Simulation summary

* theta-TaN in P-6m2, Ta-site Sn: RPBE (remark: a doubtful electronic state; not checked against measurements) defect relaxation volume 5.2 Å3, rate of change of formation energy with (001) in-plane biaxial tensile strain -94 meV/%, strain coefficient of the formation energy for uniaxial stress along [100], tension positive -33 meV/%
* Ru(CH2CHCHCH) on the (0001) surface of ruthenium: rev-vdW-DF2 shortest Ru-Ru bond length at the adsorbate/surface interface 2.32 Å, d(C_ads–Ru_surf), shortest 2.04 Å, d(H_ads–Ru_surf), shortest 1.93 Å, d(C–H) in the adsorbate 1.17 Å, maximum C-C bond length within the adsorbate 1.47 Å, longest Ru–C bond in the adsorbed species 2.22 Å
* F + Zr system (two neutral atoms in free space), head-on impact, CM-frame energies, lowest electronic state obtained: scalar-relativistic Hartree-Fock (remark: not checked against measurements) internuclear separation at closest approach for E = 1 eV 1.441 Å, internuclear separation at closest approach for E = 3 eV 1.390 Å, internuclear separation at closest approach for E = 10 eV 1.269 Å, internuclear separation at closest approach for E = 30 eV 1.089 Å, internuclear separation at closest approach for E = 100 eV 0.859 Å, internuclear separation at closest approach for E = 300 eV 0.662 Å
* gaseous TaOCl3⁺, doublet, cation of: trichlorooxotantalum: ωB97X-D3(BJ) tantalum–oxygen distance 1.879 Å, length of the shortest bond between central Ta and ligand Cl 2.201 Å, longest centre–ligand distance r_max(Ta–Cl) 2.207 Å, smallest Cl–Ta–Cl bond angle 110 degrees, largest ∠Cl–Ta–Cl 113 degrees, minimum bond angle θ(Cl–Ta–O) 105 degrees
* wurtzite AlN with Zn on 12.5% of the cation sites and compensating vacancies on 4.17% of the N sites, unstressed, disorder represented by a single Al42Zn6N46 quasirandom cell: r2SCAN+rVV10 Al effective coordination number 3.9, mean interatomic distance from Al to its bonded neighbors 1.886 Å, Zn effective coordination number 3.1, mean interatomic distance from Zn to its bonded neighbors 1.960 Å, N effective coordination number 4.0, mean interatomic distance from N to its bonded neighbors 1.892 Å
* α-AlF3(01-12) with one extra AlF3 formula unit, reaction Al* + 3 F* + HBr(g) → AlF2Br(g) + HF(g) at the added Al atom (originally bonded to 5 F), A = 1.92 nm² per surface cell: HSE06-D3(BJ)//r2SCAN+rVV10 (remark: r2SCAN+rVV10 missed its lab check on which materials etch) overall reaction energy, normalised to the number of atoms removed 3.33 eV
* the reaction Al(CH3)ClI* → Al(CH3)I* + Cl* on Al-terminated θ-CuAl2(001): harmonic transition-state theory on rev-vdW-DF2 (remark: this method missed its lab check on barriers) log10 of the forward rate coefficient in s⁻¹ at 200 °C 9.4, log10 of the forward rate coefficient in s⁻¹ at 300 °C 10.1, log10 of the forward rate coefficient in s⁻¹ at 400 °C 10.5, 300 °C reverse rate constant per site at unit coverages, log10(k/s⁻¹) 10.6, log₁₀ of the surface reaction probability per collision from the gas phase at 300 °C 0.0
* the gas-phase dissociative electron attachment e⁻ + GeH(OH) → GeH⁻ + OH: ωB97M-V//ωB97X-D3(BJ) (remark: not checked against measurements) thermodynamic threshold (T = 0 K) 3.19 eV
* OH-terminated amorphous SiO2 (4.1 OH nm⁻²), reaction O-[C3H9Si]* + AlEt3 → O-AlEt2* + [C3H9Si]Et (AlEt3 = triethylaluminium) at a full inhibitor layer of (dimethylamino)trimethylsilane (bound by SiMe3(NMe2) + H* → SiC3H9* + C2H7N; 2.8 per nm²), less one molecule per cell,, slab cell with a surface area of 1.45 nm²: ωB97M-V//r2SCAN+rVV10 (remark: not checked against measurements; one patch of a glass that a learned potential made; the slab has a lower form) ΔETS (vs. separated reactants) 1.10 eV, transition-state energy relative to the adsorbed state 2.25 eV, ΔE_rxn (separated reactants → adsorbed products) -1.42 eV, E(separated products) − E(separated reactants) -1.05 eV
* amorphous InGaZnO4, O atom (bonded to 3 In; 2.62 Å from the defect) at interstitial H (charge +1; as a hydroxyl; nearest metals Ga at 2.5 Å, In at 2.7 Å, In at 2.8 Å, Ga at 3.1 Å and In at 3.1 Å): HSE06 on r2SCAN geometries (remark: such values missed their lab check; a learned potential made the glass) ¹⁷O QCC (C_Q) 5.33 MHz
* 4H-SiC in P6_3mc, C-site Li, 4H polytype, C k site, charge state -1, off-site Li resembling an interstitial-vacancy pair, free-carrier scattering neglected, defect concentration 1×10²⁰ cm⁻³, directionally averaged: PBEsol (partly with r2SCAN force constants) + T-matrix and Boltzmann transport (remark: the same calculation in r2SCAN missed its lab check on dopants that give free carriers; from a small supercell, whose images affect the defect strongly) lattice thermal conductivity κL at 300 K in the mass-only approximation for defect scattering 420 W/mK
* WHO2Cl* dissociation to WO2Cl* + H* at the (110) surface of tungsten: r2SCAN+rVV10//rev-vdW-DF2 (remark: the same calculation in rev-vdW-DF2 missed its lab check; the top lies below the separated reactants or products) activation energy (Ea) relative to the adsorbed reactant state -0.02 eV